Simulation summary

crystal  symmetry  case  functional  remark  result
bare tungsten(110)  -  reaction MoF6 → MoF5* + F* at a full inhibitor layer of acetylacetone (enol) (bound by Hacac → C5H7O2* + ½ H2; 2.7 per nm²), 10 Pa gas pressure, 1.48 nm² cell  transition-state theory on r²SCAN+rVV10  not checked against measurements; each molecule is taken to wait as the bound ion; from a constrained structure, not a true saddle; the adsorbed precursor is ionized, so this holds only at about one per cell; the inhibitors move aside, over an unknown barrier; the rate leaves out the wait in a deeper state, so may be far too fast; the top may be a constrained point on the way into the layer; with estimated vibrations  Arrhenius activation energy of the surface reaction starting from the adsorbed state at 400 °C 0.84 eV; log₁₀ of the Arrhenius prefactor for the surface reaction starting from the adsorbed state, in s⁻¹, at 400 °C 12.2; common logarithm of the forward reaction rate coefficient (per second, from the adsorbed state) at 400 °C 5.9; log10 of the one-way (forward) rate per site in s⁻¹ at 400 °C, with no reverse reaction 3.9
Cl⁻ production by DEA to gas-phase OsCl4 with OsCl3 as the neutral fragment  -  -  CCSD(T)//ωB97X-D3(BJ)  not checked against measurements; a ground state's spin is unsure  thermochemical threshold at 0 K -0.81 eV
β-Si3N4(0001) bearing 6.0 NH2 groups and 6.0 NH groups per nm²  -  reaction N-H* + SiMe3(NEt2) → N-SiMe3* + HNEt2 (first ligand exchange), periodic surface cell, 1.50 nm²  ωB97M-V//r²SCAN+rVV10 with a CCSD(T) cluster correction  not checked against measurements  reactant adsorption energy (negative if bound) -0.68 eV; reaction energy from separated reactants to separated products -0.45 eV
aqueous C6H10N3O2⁺  -  singlet, protonated at amine N and ring N ×2; ligand, in any protonation state: L-histidinate  ωB97M-V/SMD//B3LYP-D4 with no outer waters  -  orbital energy of the HOMO -9.756 eV; ε_LUMO (orbital may be diffuse) 0.871 eV; continuum solvation energy -395.0 kJ/mol; magnitude of the dipole moment with the center of mass as origin 17.59 D
the gas-phase dissociation GeMe3(NC4H8) → GeMe2(NC4H8) + CH3  -  ligand: pyrrolidino  r²SCAN-D4//ωB97X-D3(BJ)  not checked against measurements  bond cleavage energy at 0 K 2.99 eV
reaction CoH(PF3)4(g) + 1/2 Si2Cl6(g) + H2(g) → CoSi(s) + 4 PF3(g) + 3 HCl(g)  -  -  optB88-vdW//rev-vdW-DF2  this method missed its lab check, putting depositions too far uphill  reaction energy without zero-point or thermal corrections 3.35 eV; reaction free energy at 200 °C with each gas at 1 bar -0.28 eV; reaction free energy at 300 °C with each gas at 1 bar -0.97 eV; reaction free energy at 400 °C with each gas at 1 bar -1.65 eV
cubic zirconium(III) nitride  -  V_N-As_N, at the lowest point of the migration energy curve  PBEsol  a rival form or path lies close; not checked against measurements  algebraically smallest eigenvalue of P_ij, the elastic dipole tensor (positive if the crystal expands) 21.4 eV; intermediate eigenvalue of the elastic dipole tensor (positive for lattice expansion) 26.1 eV; P_1 (elastic dipole principal values ordered P_1 ≥ P_2 ≥ P_3, positive for dilatation of the crystal) 26.1 eV
SiO2 on Si(001) under 1.5% biaxial compression  -  Si dangling bond (backed by three Si, a model of the Pb1 centre) near the interface, 1.0 Å into the Si from interface 1  HISS  one site in one model; shallow levels aren't counted  thermodynamically stable charge state with the Fermi level at the Si valence band maximum 1 e; stable defect charge at the n-type limit of the Si gap (E_F = E_CBM) 0.00 e
the reaction cyclo[C(CHCH)CCHCHCH]* → cyclo[C(CCH)CCHCHCH]* + H* on Ir(211)  -  -  RPBE//rev-vdW-DF2  not checked against measurements  reaction energy with each species adsorbed separately -0.30 eV
hydrogen-terminated germanium (110) with one Ge-H bond per top-layer atom  -  etch step (*Ge)(*GeH)2GeH + H2(g) → (*Ge)(*GeH)GeH2 + *GeH2 (H2 breaking the Ge-Ge chain bond), supercell cross-section 1.36 nm²  HSE06-D3(BJ)//r²SCAN+rVV10  not checked against measurements  E_ads of the reactant (negative if bound) -0.05 eV; product energy minus the sum of the isolated reactant energies 0.89 eV
gallium monoarsenide (GaAs)  -  Si_Ga, defect with full tetrahedral symmetry, q = +1  r2SCAN  -  mean bond length d_Si–As from the defect Si to its 4 nearest As atoms (64-atom host supercell, 1×1×1 k-mesh) 2.396 angstrom; total spin magnetic moment 0 μ_B
elementary step CHC(C)C* + * → CCC* + CH* on Ru(10-15)  -  -  harmonic transition-state theory on rev-vdW-DF2  this method missed its lab check on barriers  log10 k_fwd (s⁻¹) at 200 °C 7.1; log10 k_fwd (s⁻¹) at 300 °C 8.2; log10 k_fwd (s⁻¹) at 400 °C 9.0; log10 of the reverse rate coefficient in s⁻¹ per surface site at 300 °C, for unit coverages of the reacting species 0.1
the gas-phase dissociative ionization e⁻ + S3 → S2 + S⁺ + 2 e⁻  -  parent molecule: trisulfur  PBE0-D3(BJ)//ωB97X-D3(BJ)  not checked against measurements  thermochemical threshold at 0 K 12.97 eV
FeSi-type ruthenium monosilicide  P213  Se_Si  r2SCAN  -  Q_Bader(Se), q = +2 -0.23 e
free-standing monolayer phosphorene  -  -  r²SCAN+rVV10  such values missed their lab check  E_VBM vs. vacuum -5.20 eV
reaction 2 MoOF4(g) + 2 NH3(g) → Mo(s) + MoO2F2(g) + N2(g) + 6 HF(g)  -  -  RPBE//rev-vdW-DF2  this method missed its lab check, putting depositions too far uphill  reaction energy without zero-point or thermal corrections 3.42 eV; reaction free energy at 200 °C with each gas at 1 bar 0.55 eV; reaction free energy at 300 °C with each gas at 1 bar 0.00 eV; reaction free energy at 400 °C with each gas at 1 bar -0.55 eV